Computed values

We ran r2SCAN+rVV10 and r2SCAN on Cd3Te2Se (Cc) (remark: signs depend on the cell's orientation) and found that its piezo constant e31 is 0.08 C/m2, its piezo constant e32 is 0.07 C/m2, its piezo constant e33 is -0.15 C/m2 and its piezo constant e35 is 0.00 C/m2.

When orthorhombic CaMg2MoN4 (Pmn2_1) is calculated with r2SCAN (remark: signs depend on the cell's orientation), the piezo constant e15 is 0.08 C/m2, the piezo constant e24 is 0.41 C/m2, the piezo constant e31 is 0.59 C/m2, the piezo constant e32 is 0.32 C/m2 and the piezo constant e33 is -1.19 C/m2.

We ran r2SCAN on trigonal CdZnS2 (P3m1) (remark: signs depend on the cell's orientation) and found that its piezo constant e15 is -0.18 C/m2, its piezo constant e22 is 0.23 C/m2, its piezo constant e31 is -0.18 C/m2 and its piezo constant e33 is 0.26 C/m2.

When tetragonal Mg2Cd3Se5 (I-4m2) is calculated with r2SCAN+rVV10 and r2SCAN (remark: signs depend on the cell's orientation), the piezo constant e15 is -0.22 C/m2 and the piezo constant e31 is -0.25 C/m2.

When tetragonal Ag3Ga2AlSe6 (I-4) is calculated with r2SCAN (remark: signs depend on the cell's orientation), the piezo constant e14 is -0.28 C/m2, the piezo constant e15 is 0.00 C/m2, the piezo constant e31 is 0.00 C/m2 and the piezo constant e36 is -0.03 C/m2.

When orthorhombic BaSrMgAs2 (Cmc2_1) is calculated with r2SCAN+rVV10 and r2SCAN (remark: signs depend on the cell's orientation), the piezo constant e15 is -0.04 C/m2, the piezo constant e24 is -0.44 C/m2, the piezo constant e31 is 0.04 C/m2, the piezo constant e32 is -0.24 C/m2 and the piezo constant e33 is 0.21 C/m2.

We ran r2SCAN on weberite-type Ho3TaO7 (remark: signs depend on the cell's orientation) and found that its piezo constant e14 is -0.13 C/m2, its piezo constant e25 is 0.04 C/m2 and its piezo constant e36 is -0.29 C/m2.

When cubic Be3Mn4Ge3O12Se (P-43n) is calculated with r2SCAN+U and HSE06 (remark: signs depend on the cell's orientation), the piezo constant e14 is 0.13 C/m2.

When triclinic Gd5Y11O24 (P1) is calculated with r2SCAN and HSE06 (remark: signs depend on the cell's orientation), the piezo constant e11 is 0.01 C/m2, the piezo constant e12 is 0.01 C/m2, the piezo constant e13 is 0.01 C/m2, the piezo constant e14 is 0.00 C/m2, the piezo constant e15 is 0.00 C/m2 and the piezo constant e16 is -0.01 C/m2.

When monoclinic KCeSiS4 (P2_1) is calculated with r2SCAN+rVV10 and HSE06 (remark: signs depend on the cell's orientation), the piezo constant e34 is -0.05 C/m2 and the piezo constant e36 is 0.05 C/m2.

We ran r2SCAN on tetragonal HfSnO4 (I-4m2) (remark: signs depend on the cell's orientation) and found that its piezo constant e15 is 0.06 C/m2 and its piezo constant e31 is -0.26 C/m2.

When monoclinic Ti3O3N2 (Cm) is calculated with r2SCAN (remark: signs depend on the cell's orientation), the piezo constant e31 is 0.26 C/m2, the piezo constant e32 is 0.43 C/m2, the piezo constant e33 is 1.23 C/m2 and the piezo constant e35 is 0.05 C/m2.